Relaxed structures from a DFT study of interstitial N at the threading mixed (a+c) dislocation in AlN (P63mc)

They can include metastable forms and reference structures, such as a clean host or a free molecule. Learned potentials proposed many of the starting structures, and made any amorphous part.

The defect in the dipole's cell (Al336N337, net moment 1 μB), relaxed in r2SCAN:
673
Lattice="18.421 -18.8895 1.8583 18.7425 18.8895 -2.6399 0 0 9.9566" pbc="T T T"
N 16.711 11.742 -1.486
N 22.894 11.655 -1.542
Al 27.484 7.248 -1.371
N 19.83 11.703 -1.427
Al 25.937 9.856 -1.254
N 21.571 14.379 -1.28
N 15.44 14.491 -1.292
Al 13.492 9.95 -1.177
N 18.506 14.434 -1.247
Al 24.438 7.206 -1.063
Al 26.068 4.572 -1.014
Al 15.111 7.209 -1.01
Al 16.654 9.925 -0.952
Al 22.875 9.872 -0.994
Al 24.46 12.521 -1.014
N 20.41 17.107 -0.973
N 17.339 17.189 -0.963
Al 18.261 7.219 -0.888
Al 21.37 7.204 -0.906
Al 19.785 9.9 -0.893
Al 15.149 12.657 -0.938
Al 27.905 2.018 -0.785
Al 16.838 4.52 -0.802
Al 19.963 4.521 -0.768
Al 23.042 4.517 -0.832
Al 18.299 12.614 -0.801
Al 21.405 12.573 -0.822
Al 34.516 1.057 -0.659
Al 31.394 1.249 -0.684
Al 24.851 1.842 -0.667
Al 18.683 1.823 -0.579
Al 21.771 1.819 -0.6
Al 20.09 15.292 -0.573
Al 17.014 15.363 -0.578
Al 29.59 -0.521 -0.524
Al 23.584 -0.882 -0.385
Al 26.66 -0.819 -0.397
N 31.871 4.663 -0.281
Al 18.933 18.028 -0.272
Al 9.442 0.453 -0.073
Al 33.422 3.715 -0.09
N 7.096 4.409 -0.02
Al 28.578 -3.508 0.087
Al 6.555 0.777 0.053
Al 3.5 0.871 0.061
Al 13.177 -3.679 0.24
N 8.833 7.087 0.292
Al 5.432 3.536 0.385
N 29.031 4.614 0.424
N 10.397 9.896 0.436
Al 30.302 -6.162 0.487
N 10.377 4.264 0.473
N 27.458 7.234 0.509
N 8.718 -4.668 0.639
Al 8.622 3.429 0.597
N 11.966 7.109 0.64
N 25.904 9.873 0.631
Al 11.764 -6.368 0.72
Al 7.193 6.2 0.694
N 13.515 9.941 0.742
N 7.171 -7.28 0.801
Al 30.606 3.786 0.818
N 24.426 7.204 0.824
Al 32.337 -3.336 0.902
N 26.075 4.548 0.868
Al 29.039 6.389 0.949
N 15.128 7.195 0.904
N 22.855 9.886 0.899
N 24.413 12.556 0.874
Al 10.253 -9.013 0.997
Al 10.271 -3.873 1.007
N 32.74 -1.45 1.028
N 13.682 4.41 0.958
Al 10.364 6.118 1.032
N 18.273 7.211 1.016
N 21.372 7.201 0.991
N 16.664 9.927 0.957
N 19.78 9.909 1.008
N 15.149 12.654 0.961
N 27.936 1.942 1.108
N 16.859 4.498 1.107
N 19.982 4.507 1.133
N 23.056 4.505 1.061
Al 27.477 9 1.065
N 18.28 12.632 1.105
N 21.372 12.599 1.075
Al 8.742 -6.414 1.213
N 5.825 -4.579 1.17
N 31.376 1.474 1.204
N 24.874 1.818 1.231
Al 11.936 8.966 1.175
N 29.585 -0.561 1.339
N 34.511 1.107 1.251
N 12.504 1.61 1.327
N 15.609 1.764 1.312
N 18.705 1.804 1.323
N 21.795 1.802 1.301
Al 25.992 6.338 1.339
Al 13.507 11.779 1.326
N 20.023 15.328 1.328
N 16.923 15.39 1.317
Al 27.645 3.733 1.436
Al 13.559 6.258 1.409
Al 15.073 9.027 1.447
Al 24.411 8.981 1.385
N 7.798 -1.971 1.5
N 20.525 -0.905 1.531
N 23.609 -0.903 1.514
N 26.68 -0.849 1.5
Al 12.164 3.439 1.536
Al 22.907 11.652 1.546
N 4.735 -1.837 1.606
N 11.319 -1.335 1.633
N 14.352 -0.994 1.636
N 17.439 -0.915 1.569
Al 16.716 6.319 1.593
Al 19.842 6.314 1.637
Al 22.934 6.305 1.556
Al 18.22 9.017 1.58
Al 21.331 8.992 1.559
Al 16.686 11.73 1.592
Al 19.821 11.695 1.65
Al 15.254 14.464 1.611
N 18.877 18.068 1.625
N 22.327 -14.387 1.708
N 19.215 -14.325 1.726
Al 7.384 -3.751 1.733
N 22.332 -3.617 1.727
Al 34.347 -0.718 1.651
Al 15.325 3.585 1.714
Al 24.625 3.628 1.657
N 19.238 -3.609 1.753
N 25.456 -3.598 1.784
Al 31.346 -0.472 1.77
N 9.416 0.484 1.789
Al 18.455 3.617 1.775
Al 21.555 3.612 1.757
N 33.393 3.819 1.781
Al 18.441 14.405 1.831
Al 21.542 14.358 1.805
Al 18.847 -17.96 1.942
N 16.157 -14.254 1.893
N 20.934 -11.682 1.871
N 24.078 -11.742 1.924
N 22.545 -9.021 1.928
N 20.933 -6.314 1.872
N 24.053 -6.326 1.901
N 16.171 -3.63 1.867
N 6.563 0.817 1.943
Al 23.374 0.915 1.94
Al 26.469 0.983 1.878
Al 29.524 1.31 1.907
N 17.838 -11.635 1.978
N 19.429 -8.986 1.96
N 25.686 -9.04 2.041
N 17.84 -6.302 1.964
Al 4.4 -3.645 1.984
N 28.641 -3.487 1.985
Al 14.13 0.836 2.009
N 3.517 0.901 1.96
Al 17.199 0.902 1.99
Al 20.284 0.909 1.975
Al 33.041 2.043 2.036
N 16.343 -8.972 2.141
N 27.198 -6.278 2.059
N 13.151 -3.758 2.106
Al 17.309 17.144 2.128
Al 20.374 17.08 2.103
Al 20.736 -15.291 2.212
N 14.777 -6.337 2.193
Al 19.017 -1.798 2.208
Al 22.101 -1.8 2.18
Al 25.195 -1.771 2.186
Al 28.302 -1.649 2.188
Al 11.175 0.522 2.176
Al 17.675 -15.234 2.299
N 14.77 -11.602 2.266
Al 15.947 -1.82 2.284
Al 9.486 -1.482 2.335
Al 6.349 -1.018 2.28
Al 3.256 -0.921 2.336
N 5.454 3.571 2.292
Al 22.473 -12.618 2.421
N 30.383 -6.157 2.42
Al 20.805 -4.505 2.373
Al 23.917 -4.504 2.387
Al 12.899 -1.968 2.398
Al 19.377 -12.571 2.453
Al 20.981 -9.9 2.51
Al 24.098 -9.937 2.546
N 13.267 -8.97 2.465
Al 19.401 -7.195 2.525
Al 22.497 -7.214 2.487
Al 17.737 -4.5 2.455
Al 27.086 -4.435 2.512
N 8.638 3.435 2.489
Al 17.901 -9.87 2.625
Al 25.632 -7.208 2.578
N 11.714 -6.343 2.598
Al 8.194 1.593 2.648
N 30.464 3.7 2.6
N 7.219 6.218 2.602
Al 16.323 -12.522 2.655
N 11.73 -11.6 2.7
Al 27.238 -9.96 2.734
Al 16.343 -7.195 2.7
Al 14.717 -4.547 2.659
Al 5.114 1.742 2.655
Al 2.035 1.809 2.659
Al 28.781 -7.137 2.819
N 10.144 -3.664 2.779
N 28.975 6.345 2.827
Al 14.841 -9.847 2.896
N 10.207 -9 2.877
Al 30.42 -4.303 2.948
N 32.155 -3.435 2.856
Al 31.988 4.639 2.865
N 27.43 8.969 2.949
Al 13.296 -7.205 3.022
Al 7.099 4.37 3.043
N 10.419 6.119 2.955
Al 13.298 -12.489 3.066
N 8.688 -6.366 3.092
Al 11.703 -4.555 3.111
N 11.969 8.955 3.092
N 25.942 6.302 3.225
N 13.532 11.785 3.246
Al 11.792 -9.854 3.289
N 27.563 3.665 3.312
N 13.587 6.243 3.319
N 24.374 8.961 3.275
N 12.146 3.448 3.428
Al 8.803 7.075 3.352
N 15.091 9.023 3.359
N 22.891 11.656 3.437
Al 10.262 -7.25 3.464
N 34.286 -0.706 3.517
Al 29.144 4.6 3.519
N 16.713 6.305 3.499
N 19.82 6.298 3.537
N 22.896 6.28 3.451
N 18.219 9.017 3.484
N 21.313 8.985 3.455
Al 10.364 9.888 3.491
N 16.7 11.75 3.504
N 7.283 -3.667 3.599
N 31.339 -0.476 3.622
N 15.305 3.564 3.621
N 24.569 3.588 3.55
Al 10.42 4.292 3.558
Al 27.5 7.224 3.605
N 19.824 11.707 3.551
N 15.253 14.491 3.558
N 18.423 3.592 3.679
N 21.512 3.581 3.657
Al 11.948 7.123 3.701
Al 25.941 9.848 3.724
N 18.45 14.437 3.732
N 21.552 14.381 3.699
N 18.859 -17.927 3.846
Al 8.835 -4.629 3.757
N 23.325 0.877 3.841
N 26.416 0.938 3.78
N 29.477 1.239 3.772
Al 13.491 9.945 3.81
Al 7.219 -7.263 3.899
N 4.327 -3.6 3.876
N 14.103 0.801 3.904
N 17.165 0.868 3.889
N 20.241 0.876 3.875
N 33.03 2.075 3.902
Al 24.443 7.203 3.916
Al 32.692 -1.591 3.952
Al 13.658 4.455 4.019
Al 26.088 4.568 3.966
Al 15.111 7.209 3.969
Al 16.65 9.928 4.028
Al 22.876 9.872 3.985
Al 24.46 12.518 3.965
Al 15.125 12.668 4.021
N 20.388 17.109 4.003
N 17.297 17.184 4.024
N 20.751 -15.263 4.115
N 18.976 -1.831 4.107
N 22.062 -1.833 4.08
N 25.163 -1.808 4.087
N 28.27 -1.705 4.089
N 11.156 0.552 4.051
Al 23.046 4.518 4.146
Al 18.261 7.22 4.09
Al 21.371 7.204 4.072
Al 19.784 9.903 4.085
N 17.677 -15.199 4.193
N 15.906 -1.859 4.18
N 9.428 -1.38 4.236
N 6.289 -0.964 4.182
N 3.197 -0.875 4.236
Al 27.885 1.995 4.231
Al 16.838 4.52 4.177
Al 19.964 4.522 4.21
Al 18.291 12.615 4.182
Al 21.402 12.574 4.157
N 22.483 -12.596 4.323
N 19.374 -12.55 4.349
Al 5.833 -4.601 4.269
N 17.693 -4.528 4.348
N 20.773 -4.528 4.272
N 23.893 -4.528 4.291
N 12.88 -2.022 4.277
Al 34.488 1.02 4.338
Al 31.356 1.321 4.258
Al 24.844 1.842 4.312
N 20.972 -9.893 4.409
N 19.373 -7.204 4.42
N 22.483 -7.223 4.39
N 27.064 -4.474 4.418
Al 12.504 1.677 4.397
Al 15.592 1.796 4.387
Al 18.682 1.823 4.399
Al 21.769 1.819 4.379
Al 20.063 15.294 4.401
Al 16.921 15.36 4.365
N 16.307 -12.494 4.539
N 17.878 -9.862 4.516
N 24.104 -9.934 4.453
N 25.631 -7.225 4.49
N 14.654 -4.583 4.543
Al 29.635 -0.546 4.457
N 8.143 1.656 4.539
Al 17.385 -17.004 4.579
N 27.259 -9.972 4.648
N 16.299 -7.207 4.588
Al 7.742 -2.045 4.599
Al 17.422 -0.89 4.646
Al 20.503 -0.887 4.608
Al 23.586 -0.883 4.591
Al 26.665 -0.817 4.575
N 5.072 1.789 4.554
N 1.988 1.85 4.559
N 28.796 -7.162 4.734
Al 4.7 -1.868 4.684
Al 11.29 -1.213 4.729
Al 14.338 -0.95 4.712
N 31.902 4.706 4.719
Al 18.902 18.024 4.707
Al 19.255 -14.358 4.812
Al 22.348 -14.416 4.783
N 14.802 -9.848 4.779
Al 19.224 -3.592 4.832
Al 22.31 -3.601 4.8
Al 25.425 -3.579 4.845
N 13.259 -12.484 4.94
N 13.237 -7.233 4.906
Al 20.924 -6.302 4.95
N 30.346 -4.304 4.857
Al 9.441 0.452 4.906
Al 33.433 3.731 4.9
Al 16.221 -14.289 4.984
Al 24.072 -11.754 4.993
Al 20.949 -11.695 4.95
Al 19.441 -8.983 5.042
Al 22.538 -9.02 5.003
Al 17.846 -6.288 5.048
Al 24.032 -6.314 4.974
N 11.619 -4.634 4.979
Al 16.17 -3.603 4.952
Al 28.589 -3.494 5.014
Al 6.553 0.776 5.032
Al 3.496 0.869 5.04
N 7.095 4.406 4.958
Al 17.876 -11.647 5.066
Al 25.663 -9.041 5.108
Al 27.16 -6.271 5.132
N 11.742 -9.878 5.17
Al 16.372 -8.967 5.229
Al 13.176 -3.68 5.218
N 10.204 -7.283 5.343
Al 14.797 -6.316 5.287
N 8.83 7.08 5.268
Al 14.832 -11.612 5.357
Al 5.431 3.534 5.364
N 29.072 4.567 5.402
N 10.384 9.873 5.403
Al 30.317 -6.177 5.454
N 10.377 4.263 5.452
N 27.467 7.221 5.483
Al 13.311 -8.979 5.56
N 8.716 -4.672 5.618
Al 8.622 3.429 5.575
N 11.967 7.111 5.619
N 25.907 9.868 5.608
Al 11.765 -6.373 5.698
Al 30.668 3.662 5.723
Al 7.191 6.196 5.672
N 13.515 9.959 5.728
Al 11.797 -11.621 5.805
N 7.172 -7.284 5.78
Al 32.047 -3.541 5.784
N 32.666 -1.662 5.828
N 26.097 4.533 5.848
N 24.433 7.197 5.803
N 13.682 4.411 5.936
Al 29.049 6.36 5.907
N 15.127 7.2 5.883
N 16.658 9.94 5.935
N 22.857 9.882 5.877
N 24.416 12.554 5.852
N 15.142 12.739 5.946
Al 10.257 -9.023 5.975
Al 10.27 -3.879 5.984
N 23.062 4.503 6.039
Al 10.364 6.117 6.01
N 18.272 7.215 5.994
N 21.374 7.2 5.969
Al 27.481 8.989 6.038
N 19.781 9.908 5.985
N 5.819 -4.58 6.149
N 27.96 1.892 6.122
N 31.23 1.854 6.056
N 16.859 4.5 6.085
N 19.983 4.508 6.111
N 18.287 12.633 6.086
N 21.376 12.596 6.054
Al 8.742 -6.419 6.191
N 34.436 1.069 6.233
N 24.876 1.814 6.212
Al 11.934 8.969 6.154
N 29.645 -0.666 6.344
N 12.503 1.61 6.305
N 15.609 1.765 6.29
N 18.705 1.805 6.302
N 21.794 1.802 6.279
Al 26.003 6.327 6.314
Al 13.49 11.818 6.309
N 20.049 15.331 6.3
N 16.99 15.394 6.274
Al 27.672 3.697 6.413
Al 13.559 6.26 6.387
Al 15.07 9.034 6.426
Al 24.414 8.976 6.362
N 17.335 -16.972 6.476
N 7.795 -1.973 6.478
N 17.438 -0.914 6.547
N 20.522 -0.904 6.509
N 23.6 -0.902 6.491
N 26.662 -0.856 6.473
Al 12.164 3.439 6.514
Al 22.937 6.303 6.533
Al 21.333 8.991 6.536
Al 22.911 11.649 6.524
N 4.727 -1.836 6.584
N 11.319 -1.333 6.612
N 14.351 -0.993 6.614
Al 34.215 -0.789 6.571
Al 24.634 3.624 6.632
Al 16.715 6.321 6.571
Al 19.842 6.316 6.614
Al 18.217 9.023 6.557
Al 16.681 11.746 6.563
Al 19.825 11.691 6.63
N 18.898 18.075 6.603
N 22.325 -14.389 6.687
N 19.216 -14.328 6.706
Al 7.381 -3.753 6.711
N 19.234 -3.608 6.731
N 22.32 -3.617 6.703
Al 15.326 3.586 6.692
Al 21.558 3.612 6.735
N 20.933 -11.684 6.849
N 16.17 -3.629 6.845
N 25.417 -3.603 6.751
N 9.414 0.483 6.768
Al 29.606 1.181 6.827
Al 18.456 3.618 6.753
N 33.39 3.822 6.784
Al 18.483 14.408 6.802
Al 21.557 14.357 6.781
Al 15.399 14.502 6.76
Al 18.84 -17.967 6.926
N 16.166 -14.25 6.869
N 24.076 -11.745 6.902
N 19.429 -8.986 6.938
N 22.542 -9.024 6.906
N 17.839 -6.3 6.942
N 20.929 -6.314 6.85
N 24.043 -6.33 6.88
N 28.51 -3.535 6.902
N 6.559 0.816 6.921
N 3.507 0.899 6.938
Al 23.373 0.914 6.918
Al 26.47 0.972 6.861
N 17.84 -11.633 6.957
N 25.679 -9.049 7.018
N 27.172 -6.297 7.042
Al 4.391 -3.645 6.961
Al 31.204 -1.368 7.005
Al 14.129 0.837 6.987
Al 17.199 0.903 6.968
Al 20.283 0.91 6.953
Al 32.963 2.036 6.974
N 16.345 -8.967 7.117
N 13.15 -3.757 7.085
Al 20.387 17.081 7.079
Al 17.332 17.157 7.082
Al 20.735 -15.293 7.192
N 14.776 -11.588 7.24
N 14.776 -6.336 7.171
Al 19.015 -1.797 7.186
Al 22.094 -1.8 7.157
Al 25.177 -1.776 7.161
Al 28.241 -1.69 7.153
Al 11.174 0.522 7.154
Al 17.674 -15.241 7.274
Al 15.946 -1.819 7.262
Al 9.486 -1.487 7.312
Al 6.345 -1.02 7.258
Al 3.244 -0.922 7.314
N 5.451 3.569 7.27
Al 19.376 -12.573 7.432
Al 22.472 -12.62 7.4
N 13.266 -8.968 7.444
N 30.321 -6.215 7.355
Al 17.735 -4.499 7.433
Al 20.798 -4.505 7.352
Al 23.893 -4.508 7.365
Al 12.899 -1.967 7.376
Al 20.978 -9.902 7.489
Al 24.093 -9.943 7.525
Al 19.399 -7.195 7.503
Al 22.49 -7.218 7.466
Al 27 -4.455 7.489
N 31.386 -3.228 7.517
N 8.636 3.434 7.466
N 30.386 3.975 7.502
Al 16.323 -12.519 7.63
Al 17.901 -9.869 7.603
Al 25.614 -7.223 7.561
N 11.713 -6.342 7.577
Al 14.716 -4.546 7.637
Al 8.192 1.592 7.626
Al 5.109 1.741 7.633
Al 2.022 1.807 7.636
N 7.217 6.215 7.581
N 11.73 -11.597 7.681
Al 27.23 -9.974 7.711
Al 16.344 -7.192 7.678
Al 28.751 -7.184 7.802
N 10.145 -3.662 7.753
Al 32.027 4.727 7.813
N 28.957 6.382 7.792
Al 14.844 -9.839 7.871
N 10.206 -8.999 7.855
Al 30.045 -4.405 7.889
N 10.418 6.117 7.933
N 27.425 8.982 7.924
Al 13.307 -12.471 8.038
Al 13.295 -7.203 8.001
Al 7.098 4.369 8.022
N 8.688 -6.366 8.069
Al 11.703 -4.553 8.088
N 11.969 8.952 8.071
N 25.939 6.306 8.203
N 13.535 11.801 8.226
Al 11.79 -9.852 8.268
N 27.54 3.673 8.279
N 13.588 6.242 8.297
Al 8.801 7.072 8.331
N 15.093 9.024 8.337
N 24.374 8.963 8.252
Al 10.262 -7.25 8.442
N 12.146 3.448 8.406
N 22.895 6.279 8.429
N 21.314 8.984 8.433
N 34.328 -0.651 8.478
N 24.561 3.585 8.526
Al 10.421 4.292 8.537
Al 29.041 4.681 8.546
N 16.713 6.305 8.477
N 19.82 6.297 8.515
N 18.221 9.015 8.46
Al 10.361 9.88 8.477
N 7.286 -3.668 8.576
N 32.451 -3.158 8.587
N 15.305 3.564 8.599
N 21.51 3.58 8.634
Al 8.838 -4.629 8.735
N 31.338 -0.522 8.65
N 29.554 1.322 8.723
N 18.423 3.592 8.657
Al 11.949 7.121 8.679
N 18.836 -17.932 8.826
N 23.329 0.877 8.82
N 26.435 0.938 8.761
Al 7.222 -7.267 8.876
N 4.337 -3.6 8.852
N 14.104 0.802 8.882
N 17.165 0.868 8.868
N 20.243 0.876 8.854
N 33 2.064 8.866
N 28.256 -1.703 9.046
N 11.156 0.553 9.029
Al 13.658 4.454 8.997
N 20.746 -15.266 9.093
N 18.976 -1.83 9.085
N 22.06 -1.832 9.059
N 25.158 -1.807 9.065
Al 32.811 -1.417 9.148
N 17.666 -15.21 9.166
Al 5.84 -4.603 9.245
N 15.906 -1.858 9.158
N 9.43 -1.381 9.214
N 6.293 -0.964 9.16
N 3.206 -0.874 9.213
N 19.372 -12.554 9.327
N 22.482 -12.597 9.302
N 17.693 -4.527 9.326
N 20.771 -4.528 9.251
N 23.886 -4.527 9.272
N 12.881 -2.021 9.254
N 20.971 -9.894 9.388
N 24.103 -9.935 9.432
N 19.373 -7.203 9.399
N 22.482 -7.224 9.369
N 27.036 -4.468 9.408
Al 12.504 1.678 9.375
Al 15.592 1.796 9.365
Al 17.345 -17.021 9.544
N 16.306 -12.492 9.517
N 17.879 -9.861 9.495
N 25.627 -7.229 9.471
N 14.655 -4.581 9.521
N 8.144 1.657 9.517
N 5.074 1.79 9.532
N 1.994 1.853 9.535
N 27.256 -9.982 9.628
N 16.301 -7.202 9.566
Al 7.745 -2.046 9.577
Al 17.422 -0.89 9.625
Al 20.503 -0.887 9.587
N 28.784 -7.2 9.718
Al 4.706 -1.869 9.661
Al 11.29 -1.213 9.706
Al 14.339 -0.949 9.69
Al 19.247 -14.365 9.787
Al 22.344 -14.418 9.761
N 14.808 -9.833 9.757
N 30.152 -4.435 9.766
Al 19.224 -3.591 9.811
Al 22.307 -3.6 9.781
Al 25.414 -3.576 9.835
N 13.267 -12.424 9.917
Al 20.948 -11.697 9.928
N 13.237 -7.226 9.884
Al 20.924 -6.302 9.929
Al 16.17 -3.602 9.931
Al 16.226 -14.29 9.966
Al 24.071 -11.756 9.972
Al 17.878 -11.646 10.043
Al 19.441 -8.983 10.02
Al 22.538 -9.02 9.982
Al 17.847 -6.286 10.027
Al 24.031 -6.314 9.953
N 11.618 -4.63 9.957
N 11.739 -9.861 10.149
Al 25.664 -9.043 10.088
Al 27.165 -6.272 10.106
Al 16.377 -8.959 10.208
Al 14.847 -11.589 10.338
N 10.203 -7.276 10.322
Al 14.798 -6.313 10.266
Al 13.312 -8.971 10.538
Al 11.787 -11.598 10.78
N 17.349 -16.953 11.441
